{"formula": "GdO6PtSb", "sg": "P312", "xc": "r²SCAN", "μ0M [T]": 0.69}
{"formula": "FeTa3", "sg": "P4/mmm", "xc": "r²SCAN", "avg. Bader charge (Ta) [e]": 0.26, "avg. Bader charge (Fe) [e]": -0.77}
{"formula": "CaIrZnSn", "sg": "Cmc21", "xc": "r²SCAN", "electric field gradient (EFG) Vzz at calcium nuclei [×10²¹ V/m²]": -3.46, "quadrupole asymmetry parameter for calcium": 0.92, "Ca quadrupolar coupling constant CQ (absolute value) [MHz]": 3.41, "max. NQR freq. (Ca) [MHz]": 0.664, "electric field gradient (EFG) Vzz at zinc nuclei [×10²¹ V/m²]": 4.78, "quadrupole asymmetry parameter for zinc": 0.07}
{"formula": "GeNSc4Sn", "sg": "Cmcm", "xc": "r²SCAN", "C11 [GPa]": 191, "C12 [GPa]": 54.2, "C13 [GPa]": 44.2, "C22 [GPa]": 175, "C23 [GPa]": 55.3, "C33 [GPa]": 190}